DFT results

benitoite-type BaTiGe₃O₉ | HSE06 | calculated smallest valence-to-conduction band separation at the same k-point 5.10 eV | calculated Eg^SOC 4.99 eV
RbMg₆AlGe₃O₁₃(OH)F [P-1] | HSE06 | calculated smallest valence-to-conduction band separation at the same k-point 5.10 eV